crystal & space group & functional & density [g/cm³] & mean distance to the nearest neighbour [Å] & lattice constant a [Å] & mean distance from the Zn site to its 4 nearest neighbours [Å] \\
\hline
PtZnSi & F-43m & r2SCAN & 9.802 & 2.513 & 5.804 & 2.513 \\